Simulation summary

[r²SCAN+rVV10] amorphous Hf45Al26Nb23Si6 oxide (remark: a learned potential made the glass): density = 6.403 g/cm³, Young's modulus = 130.721 GPa, mean coordination of the cations = 5.645, mean bond length = 1.992 Å, formation energy = -3.331 eV/atom
[r²SCAN+rVV10] amorphous Ge24Se62Te14 (remark: a learned potential made the glass): density = 4.381 g/cm³, Young's modulus = 14.556 GPa, mean coordination = 2.497, mean bond length = 2.425 Å, formation energy = -0.127 eV/atom
[r²SCAN+rVV10] melt-quenched amorphous Ge₁₉In₁₁Se₇₀ (remark: a learned potential made the glass): density = 4.56 g/cm³
[r²SCAN+rVV10] melt-quenched amorphous Si₀.₈₂Al₀.₁₈O₀.₄₅₆N₀.₉₆₉ (remark: a learned potential made the glass): density = 2.94 g/cm³